DFT results

- lutetium platinum boride (LuPt2B) (space group No. 180): DFT-r2SCAN (remark: metallic, and in good metals electrons carry most of the heat) bulk over shear modulus 3.21, longitudinal sound speed 4.12 km/s, transverse sound speed 1.93 km/s, mean sound speed 2.18 km/s, Debye temperature 259 K, minimum lattice thermal conductivity 0.71 W/(m K)
- Sb2AsSe2 (space group No. 12): r2SCAN+rVV10 bulk over shear modulus 1.66, longitudinal sound speed 3.13 km/s, transverse sound speed 1.81 km/s, mean sound speed 2.01 km/s, Debye temperature 200 K, minimum lattice thermal conductivity 0.42 W/(m K)
- Ba2SiAs2 (space group No. 14): r2SCAN+rVV10 bulk over shear modulus 1.58, longitudinal sound speed 3.90 km/s, transverse sound speed 2.28 km/s, mean sound speed 2.53 km/s, Debye temperature 241 K, minimum lattice thermal conductivity 0.48 W/(m K)
- yttrium cobalt palladium oxide (Y2CoPdO6) (space group No. 14): r2SCAN+U bulk over shear modulus 2.70, longitudinal sound speed 6.56 km/s, transverse sound speed 3.27 km/s, mean sound speed 3.66 km/s, Debye temperature 484 K, minimum lattice thermal conductivity 1.4 W/(m K)
- CaCu6Ga6 (space group Immm): DFT-r2SCAN (remark: metallic, and in good metals electrons carry most of the heat) bulk over shear modulus 1.76, longitudinal sound speed 5.09 km/s, transverse sound speed 2.89 km/s, mean sound speed 3.22 km/s, Debye temperature 394 K, minimum lattice thermal conductivity 1.0 W/(m K)
- intermetallic Sc4RuRh3 (space group No. 47): DFT-r2SCAN (remark: metallic, and in good metals electrons carry most of the heat) bulk over shear modulus 2.21, longitudinal sound speed 5.71 km/s, transverse sound speed 3.03 km/s, mean sound speed 3.39 km/s, Debye temperature 397 K, minimum lattice thermal conductivity 1.0 W/(m K)
- barium strontium aluminum phosphide (Ba2SrAl2P4) (space group No. 12): r2SCAN+rVV10 bulk over shear modulus 1.64, longitudinal sound speed 4.71 km/s, transverse sound speed 2.73 km/s, mean sound speed 3.03 km/s, Debye temperature 304 K, minimum lattice thermal conductivity 0.64 W/(m K)
- nickel telluride (Ni5Te) (space group No. 189): DFT-r2SCAN (remark: metallic, and in good metals electrons carry most of the heat) bulk over shear modulus 2.95, longitudinal sound speed 5.19 km/s, transverse sound speed 2.51 km/s, mean sound speed 2.82 km/s, Debye temperature 367 K, minimum lattice thermal conductivity 1.1 W/(m K)
- calcium palladium phosphide (CaPdP) (space group No. 26): DFT-r2SCAN bulk over shear modulus 1.99, longitudinal sound speed 5.48 km/s, transverse sound speed 3.00 km/s, mean sound speed 3.35 km/s, Debye temperature 369 K, minimum lattice thermal conductivity 0.87 W/(m K)
- Mn2Co2RhPtAl2 (space group No. 115): DFT-r2SCAN (remark: metallic, and in good metals electrons carry most of the heat) bulk over shear modulus 2.02, longitudinal sound speed 5.69 km/s, transverse sound speed 3.11 km/s, mean sound speed 3.47 km/s, Debye temperature 440 K, minimum lattice thermal conductivity 1.2 W/(m K)
- potassium chromium oxide (K2Cr4O13) (space group No. 7): DFT-r2SCAN bulk over shear modulus 1.92, longitudinal sound speed 3.17 km/s, transverse sound speed 1.76 km/s, mean sound speed 1.96 km/s, Debye temperature 232 K, minimum lattice thermal conductivity 0.59 W/(m K)
- Ba2ZnB6O12 (space group No. 2): DFT-r2SCAN bulk over shear modulus 2.07, longitudinal sound speed 4.46 km/s, transverse sound speed 2.42 km/s, mean sound speed 2.70 km/s, Debye temperature 348 K, minimum lattice thermal conductivity 0.97 W/(m K)
- BaAg2GeTeSe3 (space group No. 1): r2SCAN+rVV10 bulk over shear modulus 2.39, longitudinal sound speed 3.02 km/s, transverse sound speed 1.57 km/s, mean sound speed 1.75 km/s, Debye temperature 172 K, minimum lattice thermal conductivity 0.37 W/(m K)
- Ba2TeF2 (space group I4/mmm): r2SCAN+rVV10 bulk over shear modulus 1.99, longitudinal sound speed 3.67 km/s, transverse sound speed 2.01 km/s, mean sound speed 2.25 km/s, Debye temperature 225 K, minimum lattice thermal conductivity 0.48 W/(m K)
- intermetallic Cs2MgSn (space group No. 63): DFT-r2SCAN bulk over shear modulus 2.24, longitudinal sound speed 2.27 km/s, transverse sound speed 1.20 km/s, mean sound speed 1.34 km/s, Debye temperature 110 K, minimum lattice thermal conductivity 0.20 W/(m K)
- Sr6(BP4O16)(PO4) (space group No. 120): DFT-r2SCAN bulk over shear modulus 2.06, longitudinal sound speed 5.76 km/s, transverse sound speed 3.13 km/s, mean sound speed 3.49 km/s, Debye temperature 429 K, minimum lattice thermal conductivity 1.1 W/(m K)
- zinc arsenide (ZnAs2) (space group No. 96): DFT-r2SCAN bulk over shear modulus 1.72, longitudinal sound speed 4.62 km/s, transverse sound speed 2.64 km/s, mean sound speed 2.94 km/s, Debye temperature 306 K, minimum lattice thermal conductivity 0.68 W/(m K) [experimental value: ZnAs2 (monoclinic, P21/c): Debye temperature = 234 K]
- Ba2PtRhN2 (space group Pmmm): DFT-r2SCAN (remark: metallic, and in good metals electrons carry most of the heat) bulk over shear modulus 2.32, longitudinal sound speed 4.45 km/s, transverse sound speed 2.33 km/s, mean sound speed 2.60 km/s, Debye temperature 282 K, minimum lattice thermal conductivity 0.67 W/(m K)
- Zr5S8 (space group C2/m): DFT-r2SCAN (remark: metallic, and in good metals electrons carry most of the heat) bulk over shear modulus 1.67, longitudinal sound speed 5.45 km/s, transverse sound speed 3.14 km/s, mean sound speed 3.49 km/s, Debye temperature 373 K, minimum lattice thermal conductivity 0.84 W/(m K)
- CuIn2AsSe2 (space group No. 119): r2SCAN+rVV10 bulk over shear modulus 2.57, longitudinal sound speed 4.08 km/s, transverse sound speed 2.06 km/s, mean sound speed 2.31 km/s, Debye temperature 234 K, minimum lattice thermal conductivity 0.53 W/(m K)
- LaYIr4Si4 (space group P4/mmm): DFT-r2SCAN (remark: metallic, and in good metals electrons carry most of the heat) bulk over shear modulus 1.52, longitudinal sound speed 5.39 km/s, transverse sound speed 3.19 km/s, mean sound speed 3.53 km/s, Debye temperature 409 K, minimum lattice thermal conductivity 0.99 W/(m K)
- K2Ga3 (space group I4/mmm): DFT-r2SCAN bulk over shear modulus 1.31, longitudinal sound speed 3.92 km/s, transverse sound speed 2.41 km/s, mean sound speed 2.66 km/s, Debye temperature 263 K, minimum lattice thermal conductivity 0.54 W/(m K)
- strontium zinc iridium oxide (Sr2ZnIrO6) (space group No. 87): DFT-r2SCAN bulk over shear modulus 3.67, longitudinal sound speed 5.36 km/s, transverse sound speed 2.40 km/s, mean sound speed 2.70 km/s, Debye temperature 348 K, minimum lattice thermal conductivity 1.1 W/(m K)
- calcium titanium oxide (Ca2Ti3O8) (space group No. 12): DFT-r2SCAN bulk over shear modulus 2.43, longitudinal sound speed 7.72 km/s, transverse sound speed 3.98 km/s, mean sound speed 4.45 km/s, Debye temperature 575 K, minimum lattice thermal conductivity 1.6 W/(m K)
- Sr5InGa2 (space group I4/mcm): DFT-r2SCAN (remark: metallic, and in good metals electrons carry most of the heat) bulk over shear modulus 1.81, longitudinal sound speed 3.37 km/s, transverse sound speed 1.90 km/s, mean sound speed 2.12 km/s, Debye temperature 189 K, minimum lattice thermal conductivity 0.36 W/(m K)
- barium platinum germanide (BaPtGe2) (space group No. 63): DFT-r2SCAN (remark: metallic, and in good metals electrons carry most of the heat) bulk over shear modulus 2.18, longitudinal sound speed 3.80 km/s, transverse sound speed 2.03 km/s, mean sound speed 2.27 km/s, Debye temperature 236 K, minimum lattice thermal conductivity 0.54 W/(m K)
- intermetallic TiNi2Al5 (space group No. 139): DFT-r2SCAN (remark: metallic, and in good metals electrons carry most of the heat) bulk over shear modulus 1.44, longitudinal sound speed 7.59 km/s, transverse sound speed 4.56 km/s, mean sound speed 5.04 km/s, Debye temperature 628 K, minimum lattice thermal conductivity 1.6 W/(m K)
- lanthanum yttrium zinc sulfide (La2YZnS5) (space group No. 36): DFT-r2SCAN (remark: metallic, and in good metals electrons carry most of the heat) bulk over shear modulus 2.00, longitudinal sound speed 5.04 km/s, transverse sound speed 2.76 km/s, mean sound speed 3.08 km/s, Debye temperature 324 K, minimum lattice thermal conductivity 0.74 W/(m K)
- FeGa(BO3)2 (space group No. 148): r2SCAN+U bulk over shear modulus 1.87, longitudinal sound speed 8.76 km/s, transverse sound speed 4.89 km/s, mean sound speed 5.45 km/s, Debye temperature 786 K, minimum lattice thermal conductivity 2.4 W/(m K)
- cubic Cu2O(SeO3): DFT-r2SCAN bulk over shear modulus 2.52, longitudinal sound speed 4.51 km/s, transverse sound speed 2.30 km/s, mean sound speed 2.57 km/s, Debye temperature 328 K, minimum lattice thermal conductivity 0.93 W/(m K)
- Ca2Pt3ZnAl4 (space group P-4m2): DFT-r2SCAN (remark: metallic, and in good metals electrons carry most of the heat) bulk over shear modulus 3.84, longitudinal sound speed 4.29 km/s, transverse sound speed 1.89 km/s, mean sound speed 2.13 km/s, Debye temperature 239 K, minimum lattice thermal conductivity 0.64 W/(m K)
- Zr5Ti (space group Amm2): DFT-r2SCAN (remark: metallic, and in good metals electrons carry most of the heat) bulk over shear modulus 2.35, longitudinal sound speed 4.95 km/s, transverse sound speed 2.58 km/s, mean sound speed 2.89 km/s, Debye temperature 304 K, minimum lattice thermal conductivity 0.71 W/(m K)